Computed values

r²SCAN with semicore states run on reduced-density amorphous InGaZnO4 (ρ = 5.24 g cm⁻³), O atom (bonded to 3 In at 2.09 to 2.21 Å), quenched structure 3, no defects (remark: such values missed their lab check; a learned potential made the glass) finished: quadrupole coupling C_Q of ¹⁷O = 5.78 MHz